## V12Ge3As (Fm-3, No. 202)
LDA results
remark: doubtful: it includes the strain energy of another functional's geometry
enthalpy of formation: -0.4 eV/atom

## BaAu2Ga2 (I4/mmm)
WC results
remark: doubtful: it includes the strain energy of another functional's geometry
enthalpy of formation: -0.6 eV/atom

## W3TeO12 (R-3)
LDA results
remark: doubtful: it includes the strain energy of another functional's geometry
enthalpy of formation: -2.2 eV/atom

## HgCd3SSe3 (Amm2, No. 38)
SCAN+rVV10 results
enthalpy of formation: -0.6 eV/atom

## W-Mo compound W2Mo3 (I4/mmm, No. 139)
HSE results
remark: doubtful: it includes the strain energy of another functional's geometry
enthalpy of formation: 0.0 eV/atom

## tantalum niobium vanadium nitride TaNb2VN4 (P-6m2, No. 187)
GGA-PBEsol results
enthalpy of formation: -1.3 eV/atom

## D019 Ir3W
GGA-PBEsol results
enthalpy of formation: -0.4 eV/atom

## Sc4GeO8 (C2/m, No. 12)
HSE results
enthalpy of formation: -3.2 eV/atom

## Y3PbGeSi2 (P-1)
GGA-PBEsol results
enthalpy of formation: -0.7 eV/atom

## Mg-Sc-Ni compound MgSc5Ni4 (P4/mmm, No. 123)
BEEF-vdW results
remark: doubtful: it includes the strain energy of another functional's geometry
enthalpy of formation: -0.4 eV/atom

## antiperovskite Sr3GeO (Pnma, No. 62)
MACE-MPA-0 (machine-learned potential) results
enthalpy of formation: -1.5 eV/atom

## Ir2Si (Fm-3m)
WC results
remark: doubtful: it includes the strain energy of another functional's geometry
enthalpy of formation: -0.5 eV/atom

## Pt-Pd compound Pt2Pd7 (P-31m, No. 162)
MACE-MPA-0 (machine-learned potential) results
enthalpy of formation: 0.0 eV/atom

## wurtzite-stannite ZnAg2GeS4
GGA-PBEsol results
enthalpy of formation: -0.4 eV/atom
measured: ZnAg2GeS4 (phase not stated): formation enthalpy = -449.2 kJ/mol (298 K)

## W-Co-Ni compound W2Co3Ni3 (R32, No. 155)
GGA-PBEsol results
enthalpy of formation: 0.0 eV/atom

## CsRb3Mg4P4 (I4mm)
TPSS results
remark: doubtful: it includes the strain energy of another functional's geometry
enthalpy of formation: -0.7 eV/atom

## Mg4Hg3SnS6Te2 (I4mm, No. 107)
GGA-PBEsol results
enthalpy of formation: -0.7 eV/atom

## titanium tin sulfide TiSnS4 (P21/c, No. 14)
PET-OMAD-S (machine-learned potential) results
enthalpy of formation: -0.7 eV/atom

## Sc-Pd-Pb compound Sc2Pd2Pb (P4/mbm, No. 127)
LAK results
remark: doubtful: it includes the strain energy of another functional's geometry
enthalpy of formation: -0.6 eV/atom

## scandium indium lanthanum selenide ScInLa2Se6 (Pm, No. 6)
SCAN results
remark: doubtful: it includes the strain energy of another functional's geometry
enthalpy of formation: -1.7 eV/atom

## Nb-W-Rh-Al compound Nb2WRh3Al6 (Cmmm, No. 65)
r²SCAN results
enthalpy of formation: -0.7 eV/atom

## Mo4TaCN4 (P3m1, No. 156)
r²SCAN results
remark: doubtful: it includes the strain energy of another functional's geometry
enthalpy of formation: -0.6 eV/atom

## Mn-Al-Zn compound Mn4AlZn3 (I4/mmm, No. 139)
MACE-MPA-0 (machine-learned potential) results
enthalpy of formation: -0.1 eV/atom

## Ta-Nb-Cr compound Ta11NbCr4 (Pm-3m, No. 221)
r²SCAN results
enthalpy of formation: 0.2 eV/atom

## Sn3TeSe3 (P21/m)
r2SCAN+rVV10 results
remark: doubtful: it includes the strain energy of another functional's geometry
enthalpy of formation: -0.3 eV/atom

## BaCu2InSe2S2 (Fmm2)
MACE-MPA-0 (machine-learned potential) results
enthalpy of formation: -0.7 eV/atom

## Rb2TeBr3ClI2 (Cm)
HSE results
enthalpy of formation: -1.1 eV/atom

## strontium gold phosphide SrAuP (I41md, No. 109)
MACE-MPA-0 (machine-learned potential) results
enthalpy of formation: -0.9 eV/atom

## W3Au (Pm-3n)
r2SCAN+SOC results
remark: doubtful: it includes the strain energy of another functional's geometry
enthalpy of formation: 0.4 eV/atom

## HfPtNiZn (I-4m2)
HSE results
remark: doubtful: it includes the strain energy of another functional's geometry
enthalpy of formation: -0.7 eV/atom

## indium gallium aluminum arsenide In2GaAl2As5 (C2, No. 5)
optB88-vdW results
remark: doubtful: it includes the strain energy of another functional's geometry
enthalpy of formation: -0.4 eV/atom

## barium strontium indium phosphide BaSr3In4P4 (I4mm, No. 107)
SCAN+rVV10 results
remark: doubtful: it includes the strain energy of another functional's geometry
enthalpy of formation: -0.8 eV/atom